Calculated properties

1. reaction Ru(C6H6)* → Ru(cyclo[CCHCHCHCHCH])* + H* on Ru(10-11): rev-vdW-DF2 breaking C-H bond distance at the TS 1.58 Å, rigid-slab imaginary frequency at the first-order saddle point, given as a positive number 972 cm^-1, transition-state net Bader charge of the adsorbate -0.43 e, zero-point energy correction to the forward activation energy -0.14 eV